First-principles data

When AgCd2InS4 (space group Cm) is calculated with DFT-HSE06, the calculated Eg^dir is 1.26 eV and the bandgap calculated with spin–orbit coupling (SOC) is 1.25 eV. When Y4BeBr5 (space group C2/m) is calculated with DFT-r2SCAN, the density is 4.44 g cm⁻³, the decomposition energy (negative if stable) is 2 meV per atom, the cohesive energy per atom is 4.18 eV/atom and the density of states at the Fermi energy is 0.30 per eV per atom.